First-principles data

Q: What does HSE06+SOC give for holes in CaRhIn4 in Pmma?
A: The Seebeck coefficient S at T = 600 K and doping concentration 1e+18 cm⁻³ is 1 μV/K, the Seebeck coefficient S at T = 600 K and doping concentration 1e+19 cm⁻³ is 1 μV/K, the Seebeck coefficient S at T = 600 K and doping concentration 1e+20 cm⁻³ is 1 μV/K and the Seebeck coefficient S at T = 600 K and doping concentration 1e+21 cm⁻³ is -1 μV/K.

Q: What does r²SCAN+SOC give for conduction electrons in Sr3Al2N4 in Pnna?
A: The Seebeck coefficient S at T = 600 K and doping concentration 1e+18 cm⁻³ is -459 μV/K, the Seebeck coefficient S at T = 600 K and doping concentration 1e+19 cm⁻³ is -266 μV/K and the Seebeck coefficient S at T = 600 K and doping concentration 1e+20 cm⁻³ is -103 μV/K.

Q: What does HSE06+SOC give for electrons in Bi2Te2S in P21/m?
A: The Seebeck coefficient S at T = 600 K and doping concentration 1e+18 cm⁻³ is -199 μV/K, the Seebeck coefficient S at T = 600 K and doping concentration 1e+19 cm⁻³ is -224 μV/K, the Seebeck coefficient S at T = 600 K and doping concentration 1e+20 cm⁻³ is -178 μV/K and the Seebeck coefficient S at T = 600 K and doping concentration 1e+21 cm⁻³ is -49 μV/K.

Task: estimate the HSE06+SOC result for holes in the valence band of CuGaOS in P2_1/c.
Answer: Seebeck coefficient S at T = 600 K and doping concentration 1e+18 cm⁻³ 758 μV/K, Seebeck coefficient S at T = 600 K and doping concentration 1e+19 cm⁻³ 560 μV/K, Seebeck coefficient S at T = 600 K and doping concentration 1e+20 cm⁻³ 362 μV/K and Seebeck coefficient S at T = 600 K and doping concentration 1e+21 cm⁻³ 166 μV/K

Task: estimate the r²SCAN+SOC result for electrons in Y2ScIn3Te6 in C2/m (remark: The undoped crystal's own electrons and holes change the coefficient by 10 μV/K or more up to 10²⁰ per cm³ at 300 K, up to 10²¹ at 600 K and up to 10²¹ at 900 K, and the second set's often at heavier doping and lower temperature too. Those values hang on the overlap, and on giving electrons and holes the same relaxation time. r2SCAN can close a real gap. HSE06 gives these bands no gap).
Answer: Seebeck coefficient S at T = 600 K and doping concentration 1e+18 cm⁻³ -14 μV/K, Seebeck coefficient S at T = 600 K and doping concentration 1e+19 cm⁻³ -21 μV/K, Seebeck coefficient S at T = 600 K and doping concentration 1e+20 cm⁻³ -70 μV/K and Seebeck coefficient S at T = 600 K and doping concentration 1e+21 cm⁻³ -88 μV/K

Q: What does HSE06+SOC give for holes in PdAg2S in Cmcm?
A: The Seebeck coefficient S at T = 600 K and doping concentration 1e+18 cm⁻³ is 2 μV/K, the Seebeck coefficient S at T = 600 K and doping concentration 1e+19 cm⁻³ is 2 μV/K, the Seebeck coefficient S at T = 600 K and doping concentration 1e+20 cm⁻³ is 3 μV/K and the Seebeck coefficient S at T = 600 K and doping concentration 1e+21 cm⁻³ is 12 μV/K.

Task: estimate the r²SCAN+SOC result for conduction electrons in CaMgIn4S8 in R3m.
Answer: Seebeck coefficient S at T = 600 K and doping concentration 1e+18 cm⁻³ -343 μV/K, Seebeck coefficient S at T = 600 K and doping concentration 1e+19 cm⁻³ -162 μV/K and Seebeck coefficient S at T = 600 K and doping concentration 1e+20 cm⁻³ -50 μV/K

Q: What does HSE06+SOC give for holes in the valence band of AgAlGe2O6 in C2/c?
A: The Seebeck coefficient S at T = 600 K and doping concentration 1e+18 cm⁻³ is 726 μV/K, the Seebeck coefficient S at T = 600 K and doping concentration 1e+19 cm⁻³ is 527 μV/K, the Seebeck coefficient S at T = 600 K and doping concentration 1e+20 cm⁻³ is 330 μV/K and the Seebeck coefficient S at T = 600 K and doping concentration 1e+21 cm⁻³ is 136 μV/K.